Computed values

CrN (space group P-6m2), on the lattice of MoN
functional: r2SCAN meta-GGA
average distance from each atom to its closest neighbor: 2.182 Å
mean bond length between the Cr site and its 6 nearest neighbours: 2.182 Å